| crystal | case | method | remark | ¹⁷O quadrupole coupling C_Q (eQV_zz/h) [MHz] | asymmetry parameter of the nuclear quadrupole interaction |
|---|---|---|---|---|---|
| amorphous InGaZnO4 with a low mass density of 5.53 g cm⁻³ | O atom (bonded to 2 Ga and 1 Zn at 1.82 to 1.97 Å), quenched sample no. 7, free of defects | r2SCAN | such values missed their lab check; a learned potential made the glass | 5.88 | 0.01 |